| Compound | Symmetry | Functional | Remark | Alloy formation enthalpy from the Pmm2 parent compounds Pb2LaNbO6 and Pb2LaNbS6 [meV/atom] |
|---|---|---|---|---|
| NbLaPb2S5O | Pmm2, No. 25 | GGA-PBE | doubtful: it includes the strain energy of another functional's geometry | 7.357 |
| NbLaPb2S3O3 | Pmm2, No. 25 | GGA-PBE | doubtful: it includes the strain energy of another functional's geometry | -49.55 |